{"formula": "HfCp(NMe2)3 on bare Ni(111)", "case": "1.20 intact molecules per nm²", "xc": "r2SCAN+rVV10", "remark": "partly dissociated, with a bond stretched by over 18%", "deformation energy of the surface [eV]": 0.55, "deformation energy of the adsorbate [eV]": 5.18, "interaction energy of the deformed adsorbate and surface [eV]": -8.46, "nonlocal dispersion term of the adsorption energy [eV]": -1.53}
{"formula": "zinc-blende GaP", "sg": "F-43m", "case": "Si on Ga's site next to a vacancy of Ga, charge -2", "xc": "r²SCAN", "remark": "such values missed their lab check, which had only other elements; one k-point can split like atoms by about 0.3 eV", "initial-state P 2p binding-energy shift from the perfect crystal (one atom 4.0 Å from the defect's centre) [eV]": -0.04, "initial-state Ga 2p binding-energy shift from the perfect crystal (one atom 4.2 Å from the defect's centre) [eV]": -0.75, "initial-state Ga 2p binding-energy shift from the perfect crystal (mean over 4 atoms 5.0 Å from the defect's centre) [eV]": -0.78, "initial-state Ga 2p binding-energy shift from the perfect crystal (one atom 5.7 Å from the defect's centre) [eV]": -0.75}
{"formula": "monoclinic HfO2", "case": "defect pair of an yttrium atom occupying a hafnium lattice site and a nitrogen atom occupying an oxygen lattice site (YHf–NO), charge -1, spin 1/2, on the O site with 4 Hf at a mean 2.20 Å, about C1 symmetry, nucleus: O with 4 Hf at 2.12 to 2.30 Å, 2.6 Å from the atom with the most spin", "xc": "HSE06", "remark": "this charge is never the stable one", "net p spin on the atom (in its PAW sphere) [electrons]": 0.025}
{"formula": "uncovered (110) face of copper", "case": "band of the Mo-O stretch of O bonded to two Cu and Mo (one mode per cell) at the reacting site after the step MoO2Cl2 → MoO2Cl* + Cl*, 1.1 nm² surface cell", "xc": "PBEsol", "remark": "the product may have lower forms", "mean length of the stretching bonds [Å]": 1.809}
{"formula": "homogeneous gas reaction HfF4 + SiHCl → Hf(SiHClF)F3 (bond insertion)", "xc": "ωB97X-D3(BJ)", "transition-state entropy at 298 K and 1 bar (relative to the separated reactants, singlet path, step 2 of 2) [J/(mol K)]": -155.8, "zero-point contribution to the transition-state enthalpy (relative to the separated reactants, singlet path, step 2 of 2) [kJ/mol]": 9.6}
{"formula": "uncovered (110) face of tantalum", "case": "Cl atom (bonded to 3 Ta of the surface; one of 2 alike) of reacted SiH2Cl2 (split into SiH (on Ta), H (on Ta) and 2 × Cl (on Ta)), adsorbed at an areal density of 0.81/nm²", "xc": "r2SCAN+rVV10", "remark": "other products may be lower", "shortest bond length Cl-Ta (to the surface) [Å]": 2.52, "longest bond length Cl-Ta (to the surface) [Å]": 2.63, "height above the adsorbate-free surface's top heavy atom [Å]": 1.9}
{"formula": "Si(100)-(2×1), with one F on each dimer atom", "case": "one impact of a neutral 5 eV F atom, incident along the normal, aimed at a point 0.1 Å from the highest Si atom, on a line that passes 0.59 Å from F 1.5 Å above the top and 0.10 Å from Si at the top, slab at 0 K, at the moment of the greatest force on the projectile", "xc": "r2SCAN molecular dynamics", "remark": "the total energy wasn't well conserved; one trajectory, not a mean", "kinetic energy of the projectile [eV]": 0.12}
{"formula": "pre-reactive complex for the protonolysis reaction IrF6 + H2O2 → Ir(OOH)F5 + HF in the gas phase", "case": "multiplicity = 4", "xc": "ωB97X-D3(BJ)", "Ir-F distance (bond that the reaction breaks) [Å]": 1.99, "Ir-F Mayer bond order (bond that the reaction breaks)": 0.52, "H-O distance (bond that the reaction breaks) [Å]": 1.10, "H-O Mayer bond order (bond that the reaction breaks)": 0.70, "Ir-O distance (bond that the reaction forms) [Å]": 3.77, "Ir-O Mayer bond order (bond that the reaction forms)": 0.00}